crystal & symmetry & theory & bulk modulus B0 [GPa] \\
\hline
BaAl₂AgGe & I4mm & PET-MAD-S 1.6 (machine-learned potential) & 57 \\
ordered Mg₀.₇₅Zn₀.₂₅Pt & I4/mmm & PET-OMAD-S (machine-learned potential) & 142 \\
Rb₃WO₃F₃ & R3 & DFT-PBEsol & 32 \\
Cs₂KAlH₆ & Fm3̄m & DFT-PBEsol & 24 \\
SrZrAu₂ & P4/mmm & DFT-PBEsol & 80 \\
In₄Ga₃P₂As₅ & R3m & PET-OMAD-S (machine-learned potential) & 59 \\
Cs₅CuSbAs & R3m & DFT-PBEsol & 16 \\
Pb7SnS8 & Fm-3m & DFT-PBEsol & 60 \\
FrRb₂Ag₃Sb₂ & R3̄m & PET-MAD-S 1.6 (machine-learned potential) & 19 \\
Ru₂PdAl₃ & Cmmm & SevenNet-l3i5 (machine-learned potential) & 186 \\
InBY₄Sb₆ & Cm & MACE-MPA-0 (machine-learned potential) & 42 \\
In₅N₂PAs₂ & Imm2 & MACE-MPA-0 (machine-learned potential) & 70 \\
ordered Zr₀.₅Ti₀.₅Mn₂ & F4̄3m & DFT-PBEsol & 211 \\
Nb₃RuMo₄ & P4/mmm & DFT-HSE06 & 250 \\
LiAgAl2Te3Se & Cm & DFT-PBEsol & 42 \\
RuWO₅ & Amm2 & PET-MAD-S 1.6 (machine-learned potential) & 196 \\
Cd4HgS4Te & Imm2 & Stillinger-Weber (force field) & 58 \\
VMo₂B₂ & P4/mbm & DFT-PBEsol & 311 \\
Cu₃PtCd₈ & Pm3̄m & DFT-HSE06 & 62 \\
ZrVSb & I4/mmm & SevenNet-l3i5 (machine-learned potential) & 143 \\
Li3AuSe2 & R-3c & MACE-MPA-0 (machine-learned potential) & 32 \\
LiCu2SbS4 & I-42m & SevenNet-l3i5 (machine-learned potential) & 51 \\
SrMgCu₂Hg₂ & P3̄m1 & DFT-HSE06 & 50 \\
Nb₂V₂CN₃ & P3m1 & DFT-PBEsol & 324 \\